Simulation summary

OH-terminated α-cristobalite SiO2(101) bearing 4.9 single Si–OH groups per square nanometer, C atom (in C4H9Cl2HfO; bonded to O and 3 C) of the adsorbed product of the step O-HfCl3* + tBuOH → O-HfCl2(OtBu)* + HCl (earlier: HfCl4 binds at O-H and loses Cl as HCl), surface coverage 0.61 nm⁻² | PBEsol ΔSCF on r2SCAN+rVV10 geometries (remark: not checked against measurements; the product may have lower forms) | core-level C 1s binding-energy shift (relative to C bonded to O and 3 C in gaseous tBuOH) -0.21 eV